DFT results

| formula | symmetry | system | functional | remark | result |
|---|---|---|---|---|---|
| InGaZnO4 in a low-density amorphous state at 5.24 g/cm³ | - | Ga atom (bonded to 4 O at 1.81 to 1.90 Å) (the lower in coupling of 2 such), pristine structure from quench run 4 | HSE06 on r2SCAN geometries | such values missed their lab check; a learned potential made the glass | ⁷¹Ga QCC (C_Q) 19.0 MHz |
| amorphous In-Ga-Zn-O (In:Ga:Zn = 3:1:1) | - | O atom (bonded to 2 In and 1 Ga; to 3 In without the defect; 3.32 Å from the defect) at interstitial H (charge -1; as a hydroxyl; nearest metals Ga at 2.3 Å, In at 2.5 Å, In at 2.5 Å, In at 2.8 Å and Ga at 2.9 Å) | LAK on r2SCAN geometries | such values missed their lab check; a learned potential made the glass; it may ionize in a larger cell; metals trap two of the electrons, and in HSE06 such forms are almost never as stable as charge +1; includes a lasting rearrangement of the glass; the sign means little, as η is near 1 | ¹⁷O C_Q 1.42 MHz |
| Nb | Im-3m | substitutional Ag on the Nb site at the 1/2⟨111⟩ screw dislocation, Burgers vector b = 1/2⟨111⟩, ξ = ⟨111⟩, linear defect density of 1 per 8.5 Å | r2SCAN on PBEsol geometries | this method missed its lab check in other metals; only the best place tried, as it's hardly bound or is repelled | defect–dislocation binding energy, positive for attraction -0.08 eV |
| amorphous In-Ga-Zn-O (In:Ga:Zn = 1:3:6) | - | In atom (with a share of the trapped electrons; neighbours O at 2.09, 2.20, 2.20 and 2.26 Å; nearest metal Zn at 2.61 Å; 4.48 Å from the defect) at interstitial H (charge -1; as a hydroxyl; nearest metals Zn at 2.4 Å, Zn at 2.4 Å, Zn at 2.6 Å, Ga at 2.7 Å and Ga at 2.8 Å) | HSE06 ΔSCF on r2SCAN geometries | not checked against measurements; a learned potential made the glass; metals trap two of the electrons, and in HSE06 such forms are almost never as stable as charge +1; includes a lasting rearrangement of the glass; without the cell's charged background, about 0.2 eV higher per unit of positive charge | In 3d chemical shift in binding energy, referenced to the average of all In sites in the defect-free film -0.27 eV |
| Si(100)-2×1 surface saturated with H–Si–Si–OH dimers, all oriented the same way within a row | - | O atom (bonded to C and Al; accepting an H bond from O) of intact adsorbed AlMe2(OiPr), adsorption density 0.85 nm⁻² | r2SCAN on r2SCAN+rVV10 geometries | - | initial-state Bader charge of O (no core hole) -1.38 e; final-state Bader charge of O, including the core-hole charge -0.79 e; core-hole-induced increase in the adsorbate's Bader electron count (overestimates CT) 0.12 |
| N on O's site in amorphous Ga-Zn oxide (Ga:Zn = 5:1) | - | at an O site originally bonded to Ga at 1.81 Å, Ga at 1.84 Å, Zn at 2.08 Å | r2SCAN meta-GGA | a learned potential made the glass; not checked against measurements, and a related check on crystals missed; a single hole may be bound too weakly; one site in one model | correlation energy U 0.67 eV |
| initially bare Ru(0001), after adsorbing 11.9 Cl per nm² | - | 0.76 nm² cell | r2SCAN+rVV10 | from a provisional projection | avg. Cl-Ru ICOHP (fcc hollow, added Cl bonded to 3 Ru) -1.89 eV; average Cl-Ru bond order (ICOBI) for added Cl at an fcc hollow site bonded to 3 Ru 0.26 |
| vacancy-compensated Be-doped Pca2₁ ZrO2, Be on 3.12% of cation sites and vacancies on 1.56% of O sites | - | stress-free cell, one SQS of composition Zr31BeO63, uniform +P to -P reversal, polar ↔ spacer layers | GGA-PBEsol | the same calculation in r2SCAN+rVV10 missed its lab check; real films switch at far lower fields | intrinsic coercive field for forward switching, from the steepest slope of the energy path 7.1 MV/cm; backward-switching intrinsic Ec, from the steepest gradient of the energy–polarization path 8.3 MV/cm |
| Al3Sc | Pm-3m | free-standing 0.71 nm thick (111) film, 3 atomic layers, with 3.5 N atoms/nm² adsorbed in an ordered layer on the top face, 300 K, current along [10-1] | RPBE on rescaled r2SCAN geometries | not checked against measurements | Sharvin conductance per width GSh/W at a Fermi-level offset of -0.2 eV 3.88 G₀/nm; Sharvin conductance per width GSh/W at a Fermi-level offset of -0.1 eV 3.55 G₀/nm; Sharvin conductance per width GSh/W at a Fermi-level offset of +0.1 eV 3.01 G₀/nm; Sharvin conductance per width GSh/W at a Fermi-level offset of +0.2 eV 3.48 G₀/nm |
| (Gd, Nb) co-doped monoclinic Hf0.5Zr0.5O2 (P21/c) with 12.5% Gd and 12.5% Nb on the cation sites | - | stress-free, Hf12Zr12Gd4Nb4O64 SQS supercell, one configuration | r2SCAN+rVV10 | - | mean static relative permittivity at constant strain 20.6; lowest principal low-frequency permittivity at constant strain, electronic plus ionic 16.3; intermediate principal static dielectric constant (strain-clamped) 21.8; ε_max^S (static, largest principal value) 23.7 |
| gaseous RuI2(CO)2⁺ | - | doublet, cation of: dicarbonyldiiodoruthenium | ωB97X-D3(BJ) | - | ruthenium–iodine distance (centre to ligand) 2.498 Å; ruthenium–carbon distance (centre to ligand) 1.857 Å; θ(C–Ru–C) 88 deg; min ∠C-Ru-I 96 deg; largest ∠C–Ru–I 97 deg; θ(I–Ru–I) 162 deg |
| the gas-phase dissociative electron attachment e⁻ + AuCl(C2H4) → Au(C2H4) + Cl⁻ | - | - | B2GP-PLYP-D3(BJ)//ωB97X-D3(BJ) | not checked against measurements | 0 K thermochemical threshold energy 0.96 eV |
| amorphous In-Ga-Zn-O (In:Ga:Zn = 5:1:6) | - | In atom (bonded to 5 O at 2.06 to 2.38 Å), pristine structure from quench run 2 | LAK on r2SCAN geometries | such values missed their lab check, which had only other elements; a learned potential made the glass | ¹¹⁵In NQCC (C_Q) -307 MHz |
| nitrogen at the Σ13 (431) symmetric tilt boundary about the [-111] axis in fcc copper | - | interstitial, 3.07 solute atoms/nm² | LAK + Landauer transport | the same calculation in r2SCAN missed its lab check on pure metals' clean boundaries; the solute changed the boundary's structure; may not be converged | additional specific resistance due to the solute 0.438 fΩ m²; specific resistance 0.584 fΩ m²; average probability of electron reflection 40.3 %; conductance per area from the Landauer formula 0.6890 ×10¹⁵ S/m² |
| V_O with H and F added, near the amorphous HfO2/amorphous InGaZn4O7 interface | - | within non-crystalline HfO2, 0.2 Å from interface no. 1 | r2SCAN meta-GGA | one site in one model; this method missed its lab check | O–H bond length in charge state +2 0.982 Å; harmonic wavenumber of the O-H stretching vibration for charge state +2 3382 cm⁻¹; anharmonic O–H stretch-mode frequency at charge state +2 3090 cm⁻¹; harmonic O-D stretch wavenumber at charge state +2 2462 cm⁻¹; anharmonically corrected O-D stretch wavenumber for charge state +2 2309 cm⁻¹ |
| gaseous NH2F | - | name: fluoroamine | CCSD(T)//ωB97X-D3(BJ) | not checked against measurements | adiabatic ionization energy (AIE) 10.42 eV; AEA to a weakly bound anionic complex of fragments 1.29 eV; vertical detachment energy (VDE) of the anion as a loosely bound fragment complex 4.19 eV |